When a Σ5(210) grain boundary in Cu is calculated with r2SCAN (CP2K, on a learned potential's structure), the specific resistance is 0.136 fΩ m².

When the Ru bicrystal boundary on (10-11) is calculated with LDA (SIESTA, unrelaxed, minimal basis), the specific resistance is 0.2185 fΩ m².